DFT results

1. triclinic Ba2Zn7F18 (P-1, triclinic): HSE06 calculated energy band gap 6.7 eV
2. YbO2 (C2/m): r2SCAN shifted to the HSE06 gap index of refraction along b at a wavelength of 589 nm 1.90, refractive index (589 nm, 34° from c) 1.94, 589 nm refractive index along an indicatrix axis inclined at 26° to a 2.03
3. tetragonal Sc2Ni2Cu (P4/mbm, tetragonal): r²SCAN ρλ product along the least favorable axis 12.5 ×10⁻¹⁶ Ω m²
4. Th2Zn17-type Gd2Fe17: r²SCAN per-atom electron population of the occupied Gd(5d) states 2.6, barycentre of the filled part of the Gd 5d band referenced to the Fermi energy -2.21 eV, per-atom electron population of the occupied Gd(4f) states 7.0, barycentre of the filled part of the Gd 4f band referenced to the Fermi energy -4.60 eV, per-atom electron population of the occupied Fe(3d) states 6.7, barycentre of the filled part of the Fe 3d band referenced to the Fermi energy -2.45 eV
5. Li2PoS3 (P21/c): r²SCAN E above hull 0.0 meV/atom, E_coh 3.16 eV/atom, density 4.26 g/cm3, E_form (SOC) -0.735 eV/atom
6. triclinic C17H13FO2 (P-1, triclinic): r²SCAN non-SOC r2SCAN band gap 2.71 eV
7. orthorhombic MgHf3N (Cmcm, orthorhombic): r²SCAN mean interband ε″ (800–2500 nm) 25
8. monoclinic FrRbSnO3 (C2/c, monoclinic): r²SCAN energy separation ΔE to the next valence band 0.00 eV
9. tetragonal Ca2PtGa12 (P4/mmm, tetragonal): r²SCAN average Bader volume per Ca atom 14.6 Å3, average Bader volume per Pt atom 23.5 Å3, average Bader volume per Ga atom 19.7 Å3
10. tetragonal RbTlCeF6 (P42nm, tetragonal): HSE06 calculated Eg^dir 3.61 eV, calculated E_gap with SO coupling 3.51 eV, calculated lowest direct bandgap including spin-orbit interaction 3.51 eV
11. rhombohedral Y8BSe4S3 (R-3m, rhombohedral): r²SCAN average Bader volume per Y atom 15.7 Å3, average Bader volume per B atom 25.5 Å3, average Bader volume per Se atom 31.7 Å3, average Bader volume per S atom 27.3 Å3
12. Cu2F3 (C2/c): r²SCAN saturation magnetisation μ_0M_s 0.20 T, spin polarization P at the Fermi energy -100 %